DFT results

compound & space group & case & functional & result \\
\hline
In$_7$Bi & #187 & neutral $\mathrm{V_{In}}$ defect (site 3 of 3), 24-atom host supercell & r2SCAN & density of states within about 0.4 eV of the Fermi energy 0.507 states/eV per atom \\
YSc$_2$N$_3$ & #164 & (10$\bar{1}$0)-oriented surface, 5.6 Å thin film & PBEsol & work function Φ 3.77 eV \\
CrTi$_3$ZrN$_5$ & #107 & (110)-oriented surface, 4.3 Å thin film & SevenNet-l3i5 (machine-learned potential) & surface energy σ 1.05 J m⁻² \\
Sn$_2$CSi & #115 & $\mathrm{Ga_{Sn}}$ defect, substituted fraction x = 1/16 & r2SCAN & unit cell dimension a 3.863 Å; cell parameter along the c axis 5.622 Å; average nearest-neighbor distance at the 4-coordinate dopant site 2.272 Å; relative variation of the volume per atom -1.703 % \\